First-principles data

Q: What does DFT (r2SCAN) give for interstitial Si in 3C-SiC [F-43m] (in its lowest form at each charge) (remark: the spin is unsure; not checked against measurements)?
A: The Ω_rel for q = +2 with E_F at the valence-band maximum is 8.8 Å³, the ΔV_rel (q = +2, E_F = E_C) is 7.9 Å³, the dE_f/dε_∥ ((001) biaxial strain, tension positive, charge state +2, E_F = E_VBM) is -168 meV/%, the strain sensitivity of the defect formation energy under [110] uniaxial tensile stress, signed minimum over orientations (q = +2, Fermi level at VBM) is -95 meV/% and the max. dE_f/dε over orientations (uniaxial stress ∥ [110], tensile ε > 0, q = +2, E_F = E_VBM) is -83 meV/%.

Task: estimate the PBEsol at r2SCAN's lattice result for a carbon–nitrogen defect pair (C_O–N_O) in c-In2O3 (charge +3, C1 symmetry, local vibrational mode: the highest of 7, shared by the defect's C and N) (remark: its lab check passed, but had no case like this).
Answer: harmonic frequency 1494 cm^-1

Task: estimate the RPBE//r2SCAN+rVV10 result for the etch step *NbBr + *Br → NbBr2(g) (the Nb is an adatom, and takes Br from the terrace) on Nb(110) with 0.8×10¹⁴ Br/cm² on its terrace (A = 1.23 nm² per surface cell) (remark: not checked against measurements; its electronic state is in doubt; the open-shell product is less sure).
Answer: ΔE_rxn including desorption of the products 4.21 eV

Q: What does PBE0-D3(BJ)//ωB97X-D3(BJ) give for cleavage of the MoOFCl–O bond in gas-phase MoO2FCl (remark: not checked against measurements)?
A: The energy required to break the bond at T = 0 K is 5.98 eV.

Task: estimate the hybrid DFT (HSE06) result for ZrCo3B2 [P6/mmm] (remark: not checked against measurements; the lattice has imaginary phonons at 295 K in one or more functionals; this method has a lower state, which isn't used).
Answer: A_FS (sum of spin-up and spin-down) 23.7 Å⁻², average Fermi velocity 6.74 ×10⁵ m/s and electronic density of states at the Fermi energy, N(E_F) 0.240 states/(eV atom)

Task: estimate the LDA on r2SCAN geometries result for the coherent twin interface on the (111) plane in C [Fd-3m, no. 227] (p-type, carrier concentration 2×10²⁰ cm⁻³) (remark: not checked against measurements).
Answer: planar fault energy 107 mJ/m²

Task: estimate the DFT (r2SCAN) result for an In atom (with a share of the trapped electrons; neighbours O at 2.12, 2.17, 2.26 and 2.28 Å; nearest metal Ga at 2.64 Å; 1.74 Å from the defect) at an O vacancy (charge 0; the missing O was bonded to 1 In and 2 Ga; nearest metals Ga at 1.4 Å, In at 1.7 Å, Ga at 2.9 Å, Zn at 3.3 Å and Ga at 3.4 Å) in amorphous In-Ga-Zn oxide (In:Ga:Zn = 1:2:1) (remark: a learned potential made the glass).
Answer: increase in s-electron count within the atomic sphere relative to the same atom without the defect 0.12

Task: estimate the transition-state theory on r2SCAN+rVV10 result for the reaction [CH3S]* + Ru(EtCp)2 → EtCp* + [CH3S]Ru(EtCp) (Ru(EtCp)2 = bis(ethylcyclopentadienyl)ruthenium) at a full inhibitor layer of methanethiol (bound by MeSH → CH3S* + ½ H2; 6.3 per nm²), less one molecule per cell, on clean Ru(0001) (1.57 nm² supercell, gas pressure 10 Pa) (remark: not checked against measurements; no saddle was found; the products lie above the transition state; with estimated vibrations).
Answer: log₁₀ of the net reaction rate per surface site (s⁻¹) at 150 °C, side reactions ignored -43.1, log₁₀ of the net reaction rate per surface site (s⁻¹) at 250 °C, side reactions ignored -34.3 and log₁₀ of the net reaction rate per surface site (s⁻¹) at 350 °C, side reactions ignored -28.3